Crystal; Symmetry; System; Functional; Ionization potential [eV]
Cu2CdSiS2Te2; Fmm2; (110) surface, 5.8 Å film; HSEsol; 6.35